First-principles data

Pd2Rh5Fe4 (space group #12) / r2SCAN / occupation n_3d per Fe atom: 6.4 / occupied Fe 3d band centre relative to EF: -3.63 eV / occupation n_4d per Rh atom: 8.3 / occupied Rh 4d band centre relative to EF: -2.71 eV / occupation n_4d per Pd atom: 9.3 / occupied Pd 4d band centre relative to EF: -3.21 eV
Ta4SiC2 (space group #63) / r2SCAN (remark: metallic, and in good metals electrons carry most of the heat) / Wiedemann–Franz estimate of κe at T = 300 K: 13 W/(m K) / B/G: 2.10 / speed of longitudinal sound waves: 5.62 km s⁻¹ / transverse acoustic velocity: 3.03 km s⁻¹ / average elastic wave velocity vm: 3.38 km s⁻¹ / Debye temperature: 424 K / amorphous limit of the lattice thermal conductivity: 1.2 W/(m K)
Ra3As2O8 (space group #166) / r2SCAN / hole effective mass in the ab plane: 7.3 m₀ / hole effective mass along [001]: 4.1 m₀
InRh4Y3 (space group #123) / r2SCAN / dip position in the reflection spectrum: 440 nm / reflectivity at the bottom of the spectral dip: 37 %
Al2La2Ge (space group #63) / r2SCAN / Al–Ge nearest-neighbor distance: 2.56 Å / Al–Al nearest-neighbor distance: 2.58 Å / La–Ge nearest-neighbor distance: 3.21 Å / La–Al nearest-neighbor distance: 3.28 Å
Sc4SnC2S (space group P-6m2) / r2SCAN / Sc–C nearest-neighbor distance: 2.30 Å / Sc–S nearest-neighbor distance: 2.64 Å / Sc–Sn nearest-neighbor distance: 3.17 Å
Zr2GeSb (space group #166) / r2SCAN / unscreened free-carrier plasma energy ħω_p: 4.09 eV / minimum unscreened plasma energy over polarizations: 2.64 eV / lowest-energy plasmon: 16.93 eV / solar absorptance of an opaque sample: 51 % / T_lum (film thickness 10 nm): 24 % / bandwidth of hyperbolic dispersion: 0.10 eV
BiBa2S3 (space group #71) / r2SCAN+rVV10 / absolute value of eQV_zz/h at the bismuth nucleus: 641 MHz / position of the highest-frequency peak in the bismuth NQR spectrum: 107 MHz
PbAgLiBr4 (space group #74) / r2SCAN+rVV10 / hull distance: 46 meV/atom / cohesive energy per atom: 3.00 eV per atom / mass per unit volume: 5.22 g/cm^3 / formation enthalpy with spin-orbit coupling: -0.984 eV per atom
Li3ReO4 (space group P2/c) / r2SCAN + SOC / spin splitting of the valence band: 0.00 meV / valence-band linear Rashba/Dresselhaus spin-splitting coefficient: 0.00 eV Å / spin splitting of the conduction band: 0.00 meV / spin-splitting parameter α of the conduction band: 0.00 eV Å
ZrCuNaSeS2 (space group #63) / r2SCAN shifted to the HSE06 gap / index of refraction along a at a wavelength of 589 nm: 3.25 / refractive index n along [010] at λ = 589 nm: 2.71 / refractive index n in the crystallographic c direction at λ = 589 nm: 3.91
V4CaSr3O12 (space group #10) / r2SCAN+U / mean Bader atomic volume of strontium: 15.0 Å^3 / mean Bader atomic volume of calcium: 11.8 Å^3 / mean Bader atomic volume of vanadium: 6.7 Å^3 / mean Bader atomic volume of oxygen: 12.0 Å^3
Sn2O(SO4) (space group P-421c) / r2SCAN / cell volume per atom: 16.9 A^3/atom
OsCuYb2O6 (space group #12) / r2SCAN+U / occupation n_5d per Os atom: 5.3 / occupied Os 5d band centre relative to EF: -5.40 eV / occupation n_2p per O atom: 4.9 / occupied O 2p band centre relative to EF: -4.91 eV
Y3CO2 (space group #71) / r2SCAN / stiffness matrix element C44: 88.8 GPa / stiffness matrix element C55: 111 GPa / stiffness matrix element C66: 106 GPa
CrLiCl4 (space group #74) / r2SCAN+U / hull distance: 28 meV/atom / mass per unit volume: 2.57 g/cm^3
NiPdTeO6 (space group P42nm) / r2SCAN+U shifted to the HSE06 gap / long-wavelength refractive index: 2.65 / ε∞: 7.01 / RI at 589 nm: 3.08 / birefringence Δn at long wavelengths: 0.216 / birefringence at 589 nm: 0.193 / E_onset (direct absorption, α = 1/μm): 2.21 eV
Hf2UNa2Te6 (space group #12) / r2SCAN+rVV10 / principal component of the electric field gradient at the sodium site: -0.10 ×10²¹ V/m² / EFG asymmetry parameter η at the Na site: 0.68 / absolute value of eQV_zz/h at the sodium nucleus: 0.253 MHz / position of the highest-frequency peak in the sodium NQR spectrum: 0.136 MHz / principal component of the electric field gradient at the hafnium site: -6.65 ×10²¹ V/m² / EFG asymmetry parameter η at the Hf site: 0.06
stillwellite-type BaBAsO5 / r2SCAN / electron DOS effective mass: 0.54 m₀ / effective density of states for electrons at T = 300 K: 1e+19 per cm³ / spacing of the two lowest CBs: 1.34 eV / valence-band hole effective mass: 2.0 m₀ / m*_DOS,h: 4.6 m₀ / NV (300 K): 2.5e+20 per cm³
Ga2RaAs2O7 (space group #155) / r2SCAN / Ga–O nearest-neighbor distance: 1.76 Å / As–O nearest-neighbor distance: 1.78 Å / Ra–O nearest-neighbor distance: 2.88 Å
Ru2P (diruthenium phosphide) (space group #62) / r2SCAN / principal component of the electric field gradient at the phosphorus site: 2.99 ×10²¹ V/m² / EFG asymmetry parameter η at the P site: 0.41
LaCuOS (lanthanum copper oxysulfide) (space group #129) / r2SCAN / absolute value of eQV_zz/h at the copper nucleus: 4.71 MHz / position of the highest-frequency peak in the copper NQR spectrum: 2.36 MHz / principal component of the electric field gradient at the oxygen site: 0.94 ×10²¹ V/m² / EFG asymmetry parameter η at the O site: 0.00 / absolute value of eQV_zz/h at the oxygen nucleus: 0.583 MHz / position of the highest-frequency peak in the oxygen NQR spectrum: 0.175 MHz
C13H8N4O (space group P-1) / r2SCAN+rVV10 shifted to the HSE06 gap / refractive index at 589 nm for light polarized at 46° to b: 1.59 / RI at 589 nm (32° from the c axis): 1.93 / refractive index at 589 nm in a direction 29° from the a axis: 1.99
BaRh2Ga2 (space group I4/mmm) / r2SCAN / principal component of the electric field gradient at the barium site: -15.2 ×10²¹ V/m² / EFG asymmetry parameter η at the Ba site: 0.00 / absolute value of eQV_zz/h at the barium nucleus: 86.6 MHz / position of the highest-frequency peak in the barium NQR spectrum: 43.3 MHz / principal component of the electric field gradient at the rhodium site: 6.38 ×10²¹ V/m² / EFG asymmetry parameter η at the Rh site: 0.00